r²SCAN run on ZnSe, Cu dopant on a Zn site, charge state -1 (remark: such values missed their lab check, which had only other elements) finished: Se 3d core-electron binding energy shift ΔCEBE referenced to defect-free bulk (initial-state model, mean of 4 atoms at a distance of 2.4 Å from the defect centre) = -0.61 eV, Zn 2p core-electron binding energy shift ΔCEBE referenced to defect-free bulk (initial-state model, mean of 11 atoms at a distance of 4.0 Å from the defect centre) = -0.39 eV